BaSnO3/SrZrxHf1−xO3 (x = 0.25), (001) orientation, at the in-plane lattice constant of BaSnO3; a dielectric-dependent hybrid with spin–orbit coupling; valence band lineup (BaSnO3 measured from SrZr0.25Hf0.75O3) -0.023 eV; calculated bandgap of BaSnO3 3.031 eV; calculated bandgap of SrZr0.25Hf0.75O3 6.233 eV
PtSi/diamond(001) stack; r2SCAN with HSE06 band edges (remark: this method failed its lab check); electron Schottky barrier 4.83 eV; hole Schottky barrier 0.47 eV
Au with Ag in solid solution; r²SCAN; rate of change of γ_SF with solute content -0.065 mJ/m² per at.%; SFE of the solute-free matrix 32.428 mJ/m²; ΔV per solute atom -0.352 Å3
Cmcm ZrSi2(021) on Fd-3m MgAl2O4(110); r2SCAN+rVV10 (remark: this method failed a lab check: work of separation); separation work 1.11 J m⁻²
P6/mmm TaB2(10-11) on P63/mmc Li3P(10-10); r2SCAN+rVV10; shortest nearest-neighbour distance across the interface 1.99 Å; interface dipole 1.93 eV
Bi2O2Se(103) (I4/mmm) with a TiAlN2(001) (P4/mmm) [rock salt (100)] overlayer; r2SCAN+rVV10 (remark: this method failed a lab check: work of separation); separation work 1.94 J m⁻²
Sn in place of Ga or In at the interface of In0.5Ga0.5As on InP(001), 1.43×10¹⁴ per cm²; HSE06; energy at the In site in bulk InP relative to the main interface site 0.19 eV; energy change on moving the impurity from the main interface site to the In site in the second atomic layer of In0.5Ga0.5As 0.00 eV; energy change on moving the impurity from the main interface site to the Ga site in the second atomic layer of In0.5Ga0.5As 0.04 eV; energy at the Ga site in bulk In0.5Ga0.5As relative to the main interface site -0.04 eV
Ti3Ca on amorphous HfO2; r2SCAN with HSE06 band edges (remark: a learned potential made the glass; doubtful); hole Schottky barrier 4.657 eV
Mo0.25W0.75Te2 on PtSe2; r2SCAN+rVV10; interlayer binding energy 16.22 meV/Å^2; interface spacing 3.666 Å; interface dipole -0.198 eV
BaTe2(100) (I4/mcm) with a LiO(10-10) (P6_3/mmc) overlayer; r2SCAN+rVV10; separation work 0.29 J m⁻²; shortest nearest-neighbour distance across the interface 2.84 Å; interface dipole -0.53 eV
largely disordered Mo3Ca on amorphous HfSiO4 with 4.5 O/nm² between them; r²SCAN (remark: a learned potential made the glass); Φ_m,vac (separated metal slab) 2.735 eV
crystalline Mo3Ni/a-ZrO2 interface; r²SCAN (remark: a learned potential made the glass); Φ_m,vac (separated metal slab) 4.499 eV; rigid work of separation 2.660 J m⁻²